First-principles data

Compound, Space group, Functional, Volume [Å³ per atom]
Bi2PoO2, No. 139, DFT-r2SCAN, 21.1